DFT results

Within r2SCAN, post-perovskite calcium ruthenium trioxide (at T = 300 K) is found to have an ω at 50% κph accumulation of 115 1/cm and an ω at 90% κph accumulation of 285 1/cm.
Within r2SCAN+rVV10, Rb2Al2Sb3 [C2/m] (at 300 K) is found to have an ω at 50% κph accumulation of 32 1/cm and an ω at 90% κph accumulation of 85 1/cm.
Within r2SCAN+U, CoMn2O4 [I41/amd] (at 300 K) is found to have an ω at 50% κph accumulation of 75 1/cm and an ω at 90% κph accumulation of 224 1/cm.
tetragonal BaGaAlTe4 [P4/nbm, #125] (at T = 300 K) was studied in r2SCAN+rVV10, where its ω at 50% κph accumulation equals 28 1/cm and its ω at 90% κph accumulation equals 83 1/cm.
Within r2SCAN+rVV10, γ′-gallium selenide (at T = 600 K) is found to have an ω at 50% κph accumulation of 49 1/cm and an ω at 90% κph accumulation of 105 1/cm.
rhombohedral ordered Ga0.8Al0.2Sb [R3m, #160] (at T = 300 K) was studied in r2SCAN+rVV10, where its ω at 50% κph accumulation equals 37 1/cm and its ω at 90% κph accumulation equals 77 1/cm.
triclinic ordered Hf0.875Zr0.125O2 [P-1, #2] (at T = 300 K) was studied in r2SCAN, where its ω at 50% κph accumulation equals 65 1/cm and its ω at 90% κph accumulation equals 194 1/cm.
hexagonal La3AlVSe7 [P63, #173] (at T = 300 K) was studied in r2SCAN+rVV10, where its ω at 50% κph accumulation equals 32 1/cm and its ω at 90% κph accumulation equals 102 1/cm.
Within r2SCAN, orthorhombic CuBSe2 [Pna21, #33] (at T = 600 K) is found to have an ω at 50% κph accumulation of 41 1/cm and an ω at 90% κph accumulation of 91 1/cm.
Within r2SCAN, monoclinic MgMn5Se6 [C2/m, #12] (at T = 300 K) is found to have an ω at 50% κph accumulation of 46 1/cm and an ω at 90% κph accumulation of 119 1/cm.
Within r2SCAN, FrY3F10 [Fm-3m] (at 600 K) is found to have an ω at 50% κph accumulation of 49 1/cm and an ω at 90% κph accumulation of 173 1/cm.
monoclinic Sr2P2S6 [P21/c, #14] (at T = 300 K) was studied in r2SCAN, where its ω at 50% κph accumulation equals 35 1/cm and its ω at 90% κph accumulation equals 75 1/cm.